First-principles data

Formula; Case; Method; Remark; Free-surface segregation energy from its most stable form, off the lattice sites beside an empty Co site, in bulk CoSi2 (negative if bound) (solute on the TaN fracture surface) [eV]
W substituting for Co at the coincidence interface of Si-terminated CoSi2(111) with N-terminated WC-type TaN(0001); one solute atom per 0.86 nm², matched at 7:12 surface cells, rotated by 10.9°, TaN strained by -2.2% and -2.2%; r2SCAN; "not checked against measurements; an idealized interface, with no sites tried inside the TaN; a lower structure may exist; the clean interface may be only metastable; the conductor would break within itself first; the fracture surfaces are metastable"; -2.16